Calculated properties

In1 Sc2 Y1 (Immm, no. 71) by DFT-r2SCAN -> plasma frequency 2.99 eV, rms Fermi velocity 3.11 ×10⁵ m/s, resistivity times mean free path 18.1 ×10⁻¹⁶ Ω m², lowest plasma frequency 2.42 eV, highest plasma frequency 3.25 eV, resistivity times mean free path along best axis 15.2 ×10⁻¹⁶ Ω m²
Pd5 Sb3 Sr1 (Cmcm, no. 63) by DFT-r2SCAN -> plasma frequency 2.94 eV, rms Fermi velocity 4.22 ×10⁵ m/s, resistivity times mean free path 26.2 ×10⁻¹⁶ Ω m², lowest plasma frequency 2.46 eV, highest plasma frequency 3.43 eV, resistivity times mean free path along best axis 21.1 ×10⁻¹⁶ Ω m²
Al1 Ca4 In2 (R-3m, no. 166) by DFT-r2SCAN -> plasma frequency 2.80 eV, rms Fermi velocity 5.34 ×10⁵ m/s, resistivity times mean free path 33.8 ×10⁻¹⁶ Ω m², lowest plasma frequency 2.35 eV, highest plasma frequency 3.01 eV, resistivity times mean free path along best axis 29.5 ×10⁻¹⁶ Ω m²
Ac1 Ba1 P2 Pd2 (P-3m1, no. 164) by DFT-r2SCAN -> plasma frequency 3.51 eV, rms Fermi velocity 6.86 ×10⁵ m/s, resistivity times mean free path 28.1 ×10⁻¹⁶ Ω m², lowest plasma frequency 0.61 eV, highest plasma frequency 4.27 eV, resistivity times mean free path along best axis 18.9 ×10⁻¹⁶ Ω m²
As3 La8 S4 Se1 (R-3m, no. 166) by r2SCAN+rVV10 -> plasma frequency 3.71 eV, rms Fermi velocity 5.87 ×10⁵ m/s, resistivity times mean free path 22.1 ×10⁻¹⁶ Ω m², lowest plasma frequency 3.61 eV, highest plasma frequency 3.91 eV, resistivity times mean free path along best axis 20.3 ×10⁻¹⁶ Ω m²
Cu1 La4 N2 (Cmcm, no. 63) by DFT-r2SCAN -> plasma frequency 2.25 eV, rms Fermi velocity 2.71 ×10⁵ m/s, resistivity times mean free path 28.1 ×10⁻¹⁶ Ω m², lowest plasma frequency 2.00 eV, highest plasma frequency 2.39 eV, resistivity times mean free path along best axis 24.0 ×10⁻¹⁶ Ω m²
C1 Sc2 (Cmcm, no. 63) by DFT-r2SCAN -> plasma frequency 1.93 eV, rms Fermi velocity 2.24 ×10⁵ m/s, resistivity times mean free path 31.5 ×10⁻¹⁶ Ω m², lowest plasma frequency 1.33 eV, highest plasma frequency 2.26 eV, resistivity times mean free path along best axis 23.2 ×10⁻¹⁶ Ω m²
Y4RuSe2 (Cmcm) by r2SCAN+rVV10 -> plasma frequency 1.74 eV, rms Fermi velocity 2.22 ×10⁵ m/s, resistivity times mean free path 40.6 ×10⁻¹⁶ Ω m², lowest plasma frequency 1.24 eV, highest plasma frequency 2.39 eV, resistivity times mean free path along best axis 22.8 ×10⁻¹⁶ Ω m²
B1 Ca1 Fe2 Si2 (P4/mmm, no. 123) by DFT-r2SCAN -> plasma frequency 2.88 eV, rms Fermi velocity 3.70 ×10⁵ m/s, resistivity times mean free path 24.0 ×10⁻¹⁶ Ω m², lowest plasma frequency 1.49 eV, highest plasma frequency 3.37 eV, resistivity times mean free path along best axis 17.8 ×10⁻¹⁶ Ω m²
Ru2CuZn (P4mm) by DFT-r2SCAN -> plasma frequency 4.81 eV, rms Fermi velocity 4.99 ×10⁵ m/s, resistivity times mean free path 11.0 ×10⁻¹⁶ Ω m², lowest plasma frequency 2.99 eV, highest plasma frequency 5.50 eV, resistivity times mean free path along best axis 8.32 ×10⁻¹⁶ Ω m²
Ag1 In8 Y2 (P4/mmm, no. 123) by DFT-r2SCAN -> plasma frequency 4.76 eV, rms Fermi velocity 7.62 ×10⁵ m/s, resistivity times mean free path 17.7 ×10⁻¹⁶ Ω m², lowest plasma frequency 3.88 eV, highest plasma frequency 5.14 eV, resistivity times mean free path along best axis 15.8 ×10⁻¹⁶ Ω m²
Ti4FeCo (P4/mmm) by DFT-r2SCAN -> plasma frequency 3.87 eV, rms Fermi velocity 3.00 ×10⁵ m/s, resistivity times mean free path 10.8 ×10⁻¹⁶ Ω m², lowest plasma frequency 3.31 eV, highest plasma frequency 4.12 eV, resistivity times mean free path along best axis 9.55 ×10⁻¹⁶ Ω m²
Pd2AlBi (P4/mmm) by DFT-r2SCAN -> plasma frequency 6.22 eV, rms Fermi velocity 8.38 ×10⁵ m/s, resistivity times mean free path 11.7 ×10⁻¹⁶ Ω m², lowest plasma frequency 4.95 eV, highest plasma frequency 6.77 eV, resistivity times mean free path along best axis 10.7 ×10⁻¹⁶ Ω m²
Sr2Ag3AuZn4 (P-4m2) by DFT-r2SCAN -> plasma frequency 5.39 eV, rms Fermi velocity 7.47 ×10⁵ m/s, resistivity times mean free path 13.4 ×10⁻¹⁶ Ω m², lowest plasma frequency 4.31 eV, highest plasma frequency 5.86 eV, resistivity times mean free path along best axis 11.2 ×10⁻¹⁶ Ω m²
Ba2CaAg3Sn4 (P-4m2) by DFT-r2SCAN -> plasma frequency 3.25 eV, rms Fermi velocity 4.26 ×10⁵ m/s, resistivity times mean free path 22.0 ×10⁻¹⁶ Ω m², lowest plasma frequency 1.81 eV, highest plasma frequency 3.77 eV, resistivity times mean free path along best axis 16.9 ×10⁻¹⁶ Ω m²
BaAg4Al9 (I4/mcm) by DFT-r2SCAN -> plasma frequency 4.30 eV, rms Fermi velocity 6.20 ×10⁵ m/s, resistivity times mean free path 18.1 ×10⁻¹⁶ Ω m², lowest plasma frequency 3.86 eV, highest plasma frequency 5.07 eV, resistivity times mean free path along best axis 14.6 ×10⁻¹⁶ Ω m²
Cr2Rh3Ir3 (Pm) by DFT-r2SCAN -> plasma frequency 4.31 eV, rms Fermi velocity 3.28 ×10⁵ m/s, resistivity times mean free path 9.28 ×10⁻¹⁶ Ω m², lowest plasma frequency 3.26 eV, highest plasma frequency 4.78 eV, resistivity times mean free path along best axis 7.77 ×10⁻¹⁶ Ω m²
In1 Pt6 V1 (P4/mmm, no. 123) by DFT-r2SCAN -> plasma frequency 3.39 eV, rms Fermi velocity 3.26 ×10⁵ m/s, resistivity times mean free path 15.4 ×10⁻¹⁶ Ω m², lowest plasma frequency 2.43 eV, highest plasma frequency 3.78 eV, resistivity times mean free path along best axis 12.6 ×10⁻¹⁶ Ω m²
BaAuZn3 (I4mm) by DFT-r2SCAN -> plasma frequency 4.50 eV, rms Fermi velocity 5.89 ×10⁵ m/s, resistivity times mean free path 15.8 ×10⁻¹⁶ Ω m², lowest plasma frequency 3.73 eV, highest plasma frequency 4.84 eV, resistivity times mean free path along best axis 13.4 ×10⁻¹⁶ Ω m²
Al1 Mg4 Sc3 (Immm, no. 71) by DFT-r2SCAN -> plasma frequency 3.28 eV, rms Fermi velocity 3.64 ×10⁵ m/s, resistivity times mean free path 18.3 ×10⁻¹⁶ Ω m², lowest plasma frequency 2.77 eV, highest plasma frequency 3.65 eV, resistivity times mean free path along best axis 16.5 ×10⁻¹⁶ Ω m²
I6 K1 Sn2 (C2/m, no. 12) by r2SCAN+rVV10 -> plasma frequency 2.57 eV, rms Fermi velocity 8.99 ×10⁵ m/s, resistivity times mean free path 66.8 ×10⁻¹⁶ Ω m², lowest plasma frequency 0.14 eV, highest plasma frequency 4.44 eV, resistivity times mean free path along best axis 22.3 ×10⁻¹⁶ Ω m²
Au1 La2 Ru1 (P2/m, no. 10) by DFT-r2SCAN -> plasma frequency 4.17 eV, rms Fermi velocity 5.64 ×10⁵ m/s, resistivity times mean free path 16.7 ×10⁻¹⁶ Ω m², lowest plasma frequency 3.50 eV, highest plasma frequency 4.82 eV, resistivity times mean free path along best axis 12.9 ×10⁻¹⁶ Ω m²
Ga2 Rh2 Sr1 (P4/nmm, no. 129) by DFT-r2SCAN -> plasma frequency 3.58 eV, rms Fermi velocity 5.08 ×10⁵ m/s, resistivity times mean free path 20.4 ×10⁻¹⁶ Ω m², lowest plasma frequency 2.43 eV, highest plasma frequency 4.03 eV, resistivity times mean free path along best axis 16.2 ×10⁻¹⁶ Ω m²
Au1 Bi3 Pd6 (C2/m, no. 12) by DFT-r2SCAN -> plasma frequency 3.94 eV, rms Fermi velocity 4.59 ×10⁵ m/s, resistivity times mean free path 16.0 ×10⁻¹⁶ Ω m², lowest plasma frequency 3.45 eV, highest plasma frequency 4.62 eV, resistivity times mean free path along best axis 12.4 ×10⁻¹⁶ Ω m²
ZnGa3As4 (I-42m) by DFT-r2SCAN -> plasma frequency 3.77 eV, rms Fermi velocity 6.44 ×10⁵ m/s, resistivity times mean free path 23.2 ×10⁻¹⁶ Ω m², lowest plasma frequency 3.73 eV, highest plasma frequency 3.79 eV, resistivity times mean free path along best axis 22.9 ×10⁻¹⁶ Ω m²
Mn2 O4 Tl1 (C2/c, no. 15) by r2SCAN+U -> plasma frequency 1.10 eV, rms Fermi velocity 2.03 ×10⁵ m/s, resistivity times mean free path 96.8 ×10⁻¹⁶ Ω m², lowest plasma frequency 0.87 eV, highest plasma frequency 1.33 eV, resistivity times mean free path along best axis 66.2 ×10⁻¹⁶ Ω m²
Cu5 Pd2 Pt1 (I4/mmm, no. 139) by DFT-r2SCAN -> plasma frequency 5.81 eV, rms Fermi velocity 8.57 ×10⁵ m/s, resistivity times mean free path 12.9 ×10⁻¹⁶ Ω m², lowest plasma frequency 5.69 eV, highest plasma frequency 6.04 eV, resistivity times mean free path along best axis 12.1 ×10⁻¹⁶ Ω m²
Ba2 Ga1 Pt1 Rh1 (P4/nmm, no. 129) by DFT-r2SCAN -> plasma frequency 2.22 eV, rms Fermi velocity 3.17 ×10⁵ m/s, resistivity times mean free path 39.9 ×10⁻¹⁶ Ω m², lowest plasma frequency 1.18 eV, highest plasma frequency 2.58 eV, resistivity times mean free path along best axis 32.9 ×10⁻¹⁶ Ω m²
Sr3InO (C2/m) by r2SCAN+rVV10 -> plasma frequency 1.89 eV, rms Fermi velocity 3.87 ×10⁵ m/s, resistivity times mean free path 60.6 ×10⁻¹⁶ Ω m², lowest plasma frequency 0.71 eV, highest plasma frequency 3.01 eV, resistivity times mean free path along best axis 26.5 ×10⁻¹⁶ Ω m²
Al6 Ir1 Sr1 (P4/mmm, no. 123) by DFT-r2SCAN -> plasma frequency 5.11 eV, rms Fermi velocity 7.74 ×10⁵ m/s, resistivity times mean free path 15.1 ×10⁻¹⁶ Ω m², lowest plasma frequency 3.98 eV, highest plasma frequency 5.58 eV, resistivity times mean free path along best axis 12.7 ×10⁻¹⁶ Ω m²
Cd4 Mg2 Sr1 (I4/mmm, no. 139) by DFT-r2SCAN -> plasma frequency 4.95 eV, rms Fermi velocity 9.33 ×10⁵ m/s, resistivity times mean free path 19.4 ×10⁻¹⁶ Ω m², lowest plasma frequency 4.76 eV, highest plasma frequency 5.31 eV, resistivity times mean free path along best axis 17.6 ×10⁻¹⁶ Ω m²
Ni2 Pt6 W1 (C2/m, no. 12) by DFT-r2SCAN -> plasma frequency 3.52 eV, rms Fermi velocity 2.86 ×10⁵ m/s, resistivity times mean free path 12.7 ×10⁻¹⁶ Ω m², lowest plasma frequency 3.18 eV, highest plasma frequency 3.74 eV, resistivity times mean free path along best axis 10.8 ×10⁻¹⁶ Ω m²